Simulation summary

## an antiparallel bilayer of PtS2 on GaS in AbbA AcB stacking, sites lettered from the bottom, anions in capitals, strained to a common lattice
rev-vdW-DF2 results
remark: not checked against measurements; sensitive to the choice of valence shells
energy relative to AbbA BaC stacking: 69.50 meV per unit cell
interlayer spacing between the facing atomic planes: 3.675 Å